Calculated properties

| formula | system | method | remark | total electron-impact ionization cross section at 10 eV [Å²] | total electron-impact ionization cross section at 12 eV [Å²] | total electron-impact ionization cross section at 15 eV [Å²] | total electron-impact ionization cross section at 20 eV [Å²] | total electron-impact ionization cross section at 30 eV [Å²] | total electron-impact ionization cross section at 50 eV [Å²] |
|---|---|---|---|---|---|---|---|---|---|
| gaseous HCS | name: thioformyl radical | binary-encounter-Bethe (BEB) theory on Hartree-Fock orbitals with an ωB97M-V threshold | not checked against measurements | 0.182 | 0.474 | 1.23 | 2.56 | 4.31 | 5.60 |
| gaseous FeBr(CO) | name: bromo(carbonyl)iron | binary-encounter-Bethe (BEB) theory on Hartree-Fock orbitals with an ωB97M-V threshold | not checked against measurements; Hartree-Fock's electronic state may differ from DFT's | 0.0925 | 0.456 | 1.69 | 3.69 | 6.55 | 8.87 |
| gaseous Pt(CO)2(CNMe) | name: dicarbonyl(methyl isocyanide)platinum | binary-encounter-Bethe (BEB) theory on Hartree-Fock orbitals with an ωB97M-V threshold | not checked against measurements; Hartree-Fock's electronic state may differ from DFT's | 0.565 | 1.45 | 2.99 | 5.95 | 11.3 | 16.1 |
| gaseous RuF2(CO) | name: carbonyldifluororuthenium | binary-encounter-Bethe (BEB) theory on Hartree-Fock orbitals with an ωB97M-V threshold | not checked against measurements; Hartree-Fock's electronic state may differ from DFT's | 0.00236 | 0.0752 | 0.335 | 1.53 | 4.24 | 7.02 |